Simulation summary

According to r2SCAN+rVV10, the reaction AlMe2(OiPr) → AlMe(OiPr)* + Me* (dissociative adsorption) on adsorbate-free amorphous InGaZnO₄ (1.16 nm² supercell) (remark: one patch of a glass that a learned potential made) has a Al-O distance at the transition state (a bond that the reaction forms) of 1.71 Å, a C-Zn distance at the transition state (a bond that the reaction forms) of 2.11 Å, a Al-C distance at the transition state (a bond that the reaction breaks) of 2.19 Å and a lower bound on the transition state's imaginary frequency of 395 cm-1.